DFT results

1. InIrHf [#189]: DFT (PBEsol) B0 173 GPa